{"compound": "the gas-phase dissociative electron attachment e⁻ + SnCp → Sn⁻ + Cp", "method": "B2GP-PLYP-D3(BJ)//ωB97X-D3(BJ)", "remark": "not checked against measurements", "0 K thermochemical limit for the reaction [eV]": 1.41}
{"compound": "Ge (germanium)", "system": "interstitial Zn, lowest-energy configuration for each charge state", "method": "hybrid DFT (HSE06)", "one third of the trace of the isotropic elastic dipole tensor, Tr(P)/3, in the +2 charge state with the Fermi energy at the valence-band edge (positive if the defect expands the lattice) [eV]": 7.6}
{"compound": "fluorinated α-Al2O3(0001), with 15.3 bridging F per nm², after replacing 0.7 O per nm² by 2 F each", "system": "reaction O(surface) + F2(g) → 2 F(surface) + 1/2 O2(g), surface area of 1.37 nm² per cell", "method": "r2SCAN+rVV10", "remark": "not checked against measurements; a rebuilt layer, which a real surface needn't reach", "cumulative average reaction energy up to this coverage, starting from zero [eV]": -3.27}
{"compound": "amorphous HfO2 surface bearing 6.7 OH groups per nm²", "system": "reaction O-H* + AlCl3 → O-AlCl2* + HCl (first ligand exchange), A = 1.19 nm² per surface cell", "method": "RPBE//r2SCAN+rVV10", "remark": "not checked against measurements; a more strongly bound state lies off this path; one patch of a glass that a learned potential made", "ΔE_ads before reaction (negative if bound) [eV]": -1.57}
{"compound": "aqueous cleavage of the Si-O bond of SiF3-OSO2OH (a cluster model of SiO2 in sulfuric acid) by H3PO4", "system": "1 M etchant, 3 more waters treated explicitly, associative channel", "method": "r2SCAN-D4/SMD//B3LYP-D4", "remark": "this method missed its lab check", "effective activation Gibbs energy at 25 °C (maximum rise above the lowest preceding minimum, reactants included) [kJ mol⁻¹]": 32.6, "common logarithm of the transition-state theory (TST) rate per bond per second in 1 molar etchant at 25 °C": 7.1}
{"compound": "gas-phase reaction [PbH2]2 → 2 PbH2", "method": "a collision-limit estimate on ωB97M-V//PBE0-D3(BJ)", "remark": "not checked against measurements", "log10 of an upper bound on the high-pressure rate constant in s⁻¹ at 200 °C": 2.9, "log10 of an upper bound on the high-pressure rate constant in s⁻¹ at 300 °C": 5.3, "log10 of an upper bound on the high-pressure rate constant in s⁻¹ at 400 °C": 7.0}
{"compound": "Mo (molybdenum)", "space_group": "Im-3m", "system": "substitutional Rh dopant", "method": "DFT (r2SCAN)", "remark": "not checked against measurements", "solution energy of Rh relative to bulk Rh [eV]": 0.59}
{"compound": "a-InGaZnO4 (low density, 5.24 g/cc)", "system": "O atom (bonded to 1 In, 1 Ga and 1 Zn; 3.01 Å from the defect) at an O vacancy holding two H (charge 0; as two H on metals; the missing O was bonded to 2 In and 1 Ga; nearest metals Ga at 1.8 Å, In at 2.3 Å, In at 2.4 Å, Ga at 3.2 Å and Ga at 3.4 Å)", "method": "LAK on r2SCAN geometries", "remark": "such values missed their lab check; a learned potential made the glass", "NQCC C_Q for ¹⁷O [MHz]": 5.15}
{"compound": "the reaction Al(CH3)3* + TiBr4* → Al(CH3)3Br* + TiBr3* on Al-terminated Al3Ti(110)", "method": "optB88-vdW//rev-vdW-DF2", "remark": "the same calculation in rev-vdW-DF2 missed its lab check; the program warned about an electronic state", "activation energy Ea (reference: reactants adsorbed separately) [eV]": 1.02}
{"compound": "intergranular diffusion of Cd along the Σ5 (210)[001] symmetrical tilt boundary in fcc Cu", "method": "DFT (PBEsol)", "remark": "the same calculation in r2SCAN missed its lab check; may depend on the cell's width", "activation energy for migration of the Cd interstitial or interstitialcy along [001] [eV]": 1.35, "activation energy for migration of the Cd interstitial or interstitialcy along [1-20] [eV]": 1.35}
{"compound": "Ti at the coincidence interface of Mo(110) with Ta-terminated WC-type TaN(0001)", "system": "substituting on the most compressed Mo site, one solute atom per 1.05 nm², matched at 15:14 surface cells, rotated by 0.4°, TaN strained by 1.4% and -0.7%", "method": "DFT (r2SCAN)", "remark": "not checked against measurements; an idealized interface, with no sites tried inside the TaN", "solute binding energy relative to a substitutional site in bulk Mo, negative if bound [eV]": 0.12}
{"compound": "p(2×2) asymmetric-dimer phase of clean Si0.5Ge0.5(100)", "system": "surface Si atom (bonded to 2 Si and Ge, and to N of the adsorbate; 0.6 Å below the adsorbate-free surface's top heavy atom) beside intact adsorbed pyridine, coverage = 0.82/nm2", "method": "PBEsol ΔSCF on r2SCAN+rVV10 geometries", "remark": "one random arrangement of the alloy", "Si 2p3/2 BE (vs. E_vac of the adsorbate-free surface, one-point calibration to experiment) [eV]": 104.81, "Si 2p3/2 BE shift from the substrate signal [eV]": 0.51}